Simulation summary

Crystal, Symmetry, Theory, Result
Rb₈I₅Br₃, #166, r²SCAN+rVV10, calculated least direct gap 4.35 eV; calculated band gap with spin-orbit coupling 4.05 eV
RbK₂AgF₆, #14, r2SCAN meta-GGA, energy of formation -2.32 eV/atom
MgTiAu2, Fm-3m, r2SCAN meta-GGA, interband ε2 (0.5 eV) 44; interband ε2 (0.75 eV) 45; interband ε2 (1 eV) 26; interband ε2 (1.25 eV) 18; interband ε2 (1.5 eV) 15; interband ε2 (2 eV) 12
AuInSb2, P2/m, r²SCAN+rVV10, states at the Fermi level per eV per atom of its element (Au 5d) 0.13; states at the Fermi level per eV per atom of its element (In 5s) 0.094; states at the Fermi level per eV per atom of its element (In 5p) 0.58; states at the Fermi level per eV per atom of its element (Sb 5s) 0.065; states at the Fermi level per eV per atom of its element (Sb 5p) 0.38
Fe₆Ge₂B, #189, r2SCAN meta-GGA, states at the Fermi level per eV per atom of its element (Fe 3d) 0.66; states at the Fermi level per eV per atom of its element (Ge 4s) 0.028; states at the Fermi level per eV per atom of its element (Ge 4p) 0.13; states at the Fermi level per eV per atom of its element (B 2p) 0.074
Ba₄SiTeI₂, #10, HSE06 hybrid DFT, calculated least direct gap 0.33 eV; calculated band gap with spin-orbit coupling 0.33 eV; calculated least direct gap with spin-orbit coupling 0.33 eV
La₂RhZn₄Ga₃, #115, r2SCAN meta-GGA, calculated band gap 0.00 eV
6H-A Ba₃NiSb₂O₉, -, r²SCAN+U, elastic constant (C11) 204 GPa; elastic constant (C12) 76.3 GPa; elastic constant (C13) 62.8 GPa; elastic constant (C33) 236 GPa; elastic constant (C44) 36.8 GPa
SrCuBi₂, #129, r²SCAN+rVV10, states at the Fermi level per eV per atom of its element (Sr 4d) 0.35; states at the Fermi level per eV per atom of its element (Cu 3d) 0.17; states at the Fermi level per eV per atom of its element (Bi 6s) 0.016; states at the Fermi level per eV per atom of its element (Bi 6p) 0.57
La₃AgAl₃Ge₂, #189, r2SCAN meta-GGA, plasma frequency 2.64 eV; rms Fermi velocity 3.72 ×10⁵ m/s; resistivity times mean free path 27.8 ×10⁻¹⁶ Ω m²; lowest plasma frequency 2.03 eV; highest plasma frequency 2.90 eV; resistivity times mean free path along best axis 24.1 ×10⁻¹⁶ Ω m²
La(CN2)Br, P21/m, r²SCAN+SOC, valence spin splitting 0.00 meV; valence spin splitting coefficient α 0.00 eV Å; conduction spin splitting 0.00 meV; conduction spin splitting coefficient α 0.00 eV Å
SrRh₂O₄, #59, r2SCAN meta-GGA, mean electron mass 1.10 m_e
Sb₂S₃ (antimony trisulfide), #12, r²SCAN+SOC, valence spin splitting 0.00 meV; valence spin splitting coefficient α 0.00 eV Å; conduction spin splitting 0.00 meV; conduction spin splitting coefficient α 0.00 eV Å
CaPt₃B, #187, r2SCAN meta-GGA, resistivity times mean free path along worst axis 26.8 ×10⁻¹⁶ Ω m²
BiAlSe2, R-3m, r²SCAN+rVV10, states at the Fermi level 0.12 per eV per atom
Ni₂S, #36, HSE06 hybrid DFT, calculated band gap 0.00 eV